Simulation summary

Pb₂ZrTiO₆ (Pmm2)
functional: GGA-PBE
maximum first-shell Pb–neighbour separation r_max: 2.623 angstrom